Calculated properties

When CuPtSb (#216) is calculated with LDA, the formation enthalpy is -0.2 eV/atom.

When TiWC (#156) is calculated with GGA-PBEsol, the formation enthalpy is -0.5 eV/atom.

When PtS2 (P-3m1) is calculated with LDA, the formation enthalpy is -0.5 eV/atom. Measurements on it find a formation enthalpy of -26.64 kcal/mol (298 K).

We ran GGA-PBE on Cu$_2$Zn$_3$O$_5$ (#44) and found that its formation enthalpy is -1.0 eV/atom.

We ran GGA-PBEsol on PdCuAuSn (#25) and found that its formation enthalpy is -0.2 eV/atom.

When Sc5Ge3 (P63/mcm) is calculated with optB88-vdW (remark: doubtful: it includes the strain energy of another functional's geometry), the formation enthalpy is -0.9 eV/atom.

When Si2GeSn (P3m1) is calculated with PET-MAD-S 1.6 (machine-learned potential), the formation enthalpy is 0.1 eV/atom.

When Hf$_3$NiSi$_4$ (#6) is calculated with GGA-PBE, the formation enthalpy is -0.6 eV/atom.

When FeS (#194) is calculated with PW91 (remark: doubtful: it includes the strain energy of another functional's geometry), the formation enthalpy is -0.3 eV/atom. Measurements on FeS (pyrrhotite-α) find a formation enthalpy of -100 kJ/mol, or -0.5182 eV/atom (298 K).

When ordered ScTa$_{0.5}$Nb$_{0.5}$N$_2$ (#187) (P-6m2 order with 20% unlike pairs) is calculated with PET-OMAD-S (machine-learned potential), the formation enthalpy is -1.7 eV/atom.

We ran r²SCAN on Co$_5$Pt$_2$Cu (#156) (remark: doubtful: it includes the strain energy of another functional's geometry) and found that its formation enthalpy is 0.0 eV/atom.

We ran r²SCAN on Pb$_3$Ti$_2$SnO$_9$ (#8) and found that its formation enthalpy is -2.3 eV/atom.